## MeOH adsorbed on hydroxylated monoclinic HfO2(-111), with 2.3 terminal OH, 2.3 bridging OH and 2.3 H2O per nm², associative (non-dissociative) adsorption at 0.76 nm⁻²
r²SCAN+rVV10 results
slab deformation energy: 0.19 eV
energy cost of distorting the adsorbate from its free geometry to its adsorbed geometry: 0.04 eV
interaction energy (E<sub>int</sub>) of the distorted fragments, adsorbate and surface: -1.44 eV
E<sub>ads</sub>,nl (nonlocal dispersion part of the adsorption energy): -0.22 eV
ΔE<sub>ZPE</sub> on adsorption: 0.07 eV
highest harmonic ν̃ of the adsorbate: 3536 cm^-1